Computed values

Crystal, Case, Method, Remark, Result
*CH3CH2I → *CH3CHI + *H on Rh(111) predosed with chlorine to 6.0 atoms nm⁻², in-plane cell area 1.01 nm², RPBE//rev-vdW-DF2, -, activation barrier from the adsorbed reactant 1.46 eV; reverse activation barrier from the separately adsorbed products 0.61 eV
the reaction SiBrCH3* → SiCH3* + Br* on Mo(110), -, r²SCAN+rVV10//rev-vdW-DF2, the same calculation in rev-vdW-DF2 missed its lab check; the saddle is mainly another motion than the bond's breaking, activation barrier from the adsorbed reactant 0.05 eV
the reaction Si3H8* → SiH3SiHSiH3* + H* on Sc/Si-terminated ScSi(010) (axes c < a < b), -, optB88-vdW//rev-vdW-DF2, the same calculation in rev-vdW-DF2 missed its lab check; it probably has a faster way to split, activation barrier from the adsorbed reactant 0.41 eV; energy of the transition state relative to the gas-phase reactant -1.81 eV
reaction CoCp(CO)2* → Co(CO)2* + (Cp)* on Si-terminated CoSi2(111) precovered with 3.4 (Cp) per nm², in-plane cell area 1.49 nm², RPBE//rev-vdW-DF2, "the barrier may be far too high, as the path may not begin at the reactant's lowest pose; the layer rearranges into a higher form than its reference, and a lower one may exist; the search may have missed a lower arrangement of the layer; DFT didn't follow the whole path; the reactant is unbound in this method, so this means little", activation barrier from the adsorbed reactant 2.83 eV
the reaction RuCl2(CO)3* → RuCl2(CO)2* + CO* on Ru(0001) precovered with 15.7 Zn per nm², 1.02 nm² cell, optB88-vdW//rev-vdW-DF2, the same calculation in rev-vdW-DF2 missed its lab check on clean surfaces' barriers; it may split as it lands, activation barrier from the adsorbed reactant 1.15 eV
the reaction Zr(N(CH3)2)3(Cp)* → Zr(N(CH3)2)3* + (Cp)* on Si-terminated ZrSi2(021) (axes c < a < b), -, r²SCAN+rVV10//rev-vdW-DF2, "the same calculation in rev-vdW-DF2 missed its lab check; the path may rise further; only an estimate, as no saddle converged", activation barrier from the adsorbed reactant 1.08 eV; energy of the transition state relative to the gas-phase reactant -0.44 eV
surface reaction CCCHC(CF2)O* → CCCHC(CF)O* + F* over θ-CuAl2(101) (Al/Cu termination), -, r²SCAN+rVV10//rev-vdW-DF2, the same calculation in rev-vdW-DF2 missed its lab check, activation barrier from the adsorbed reactant 0.33 eV
reaction Al(N(CH3)2)2(acac)* → Al(N(CH3)2)2* + acac* on Al-terminated NiAl(100), acac: acetylacetonate, rev-vdW-DF2, this method missed its lab check; DFT didn't follow the whole path, activation barrier from the adsorbed reactant 1.13 eV; energy of the transition state relative to the gas-phase reactant -2.98 eV
the reaction AlCl3* → AlCl2* + Cl* on Al-terminated γ-TiAl(110) precovered with 17.5 Al per nm², 1.37 nm² cell, RPBE//rev-vdW-DF2, -, "activation barrier from the adsorbed reactant 0.23 eV; energy of the transition state relative to the gas-phase reactant -0.50 eV; energy of the transition state less that on the clean surface, both relative to the gas 0.47 eV"
EtCp elimination from Al(N(CH3)2)2(EtCp)* to Al(N(CH3)2)2* + EtCp* on the Al-terminated Ni2Al3(10-11) slab, -, RPBE//rev-vdW-DF2, "an adsorbate's ring lies on the surface, and has nearly left its metal", activation barrier from the adsorbed reactant 0.53 eV
HCO(ads) → CH(ads) + O(ads) on RuAl(110) with mixed Al/Ru termination, -, rev-vdW-DF2, this method missed its lab check, activation barrier from the adsorbed reactant 0.51 eV
the reaction Al(CH3)ClI* → Al(CH3)Cl* + I* on Al/Cu-terminated η2-CuAl(001) (axes b < c < a), -, rev-vdW-DF2, this method missed its lab check, activation barrier from the adsorbed reactant 0.42 eV; energy of the transition state relative to the gas-phase reactant -1.72 eV